Computed values

formula	space group	case	theory	remark	E<sub>form</sub> [eV per atom]	expt.
GeN<sub>4</sub>SnZn<sub>2</sub>	Pc	-	PET-MAD-S 1.6 (machine-learned potential)	-	-0.25	-
Al<sub>2</sub>GaInSe<sub>6</sub>	P1	-	MACE-MPA-0 (machine-learned potential)	-	-0.71	-
Ga<sub>4</sub>In<sub>3</sub>N<sub>8</sub>Sc	P1	-	PBE	doubtful: it includes the strain energy of another functional's geometry	-0.36	-
BaCsI<sub>3</sub>	Pnma	-	LDA	doubtful: it includes the strain energy of another functional's geometry	-2.04	-
MgZnSiO4	I212121	-	PBEsol	-	-2.47	-
Sb<sub>2</sub>Se<sub>2</sub>SnTe<sub>2</sub>	R3m	-	LDA+SOC	doubtful: it includes the strain energy of another functional's geometry	-0.22	-
YSc2Al3N6	Cm	-	r2SCAN	-	-1.60	-
4H-silicon carbide	P6<sub>3</sub>mc	-	PBE	-	-0.27	formation enthalpy -0.345 eV/atom (4H)
TiCrBr3Cl3	-	sheet	PBEsol	-	-1.31	-
VWN2	Pmm2	-	PBE	-	-0.70	-
tantalum diarsenide	C2/m	-	r2SCAN	doubtful: it includes the strain energy of another functional's geometry	-0.53	-
GeSc<sub>2</sub>Se<sub>2</sub>Te<sub>2</sub>	Imm2	-	optB88-vdW	-	-1.03	-